First-principles data

1. FeCo4Ni8 [C2/m], (100) surface, 3.9 Å film: HSE06 calculated VBM–CBM gap 0.0 eV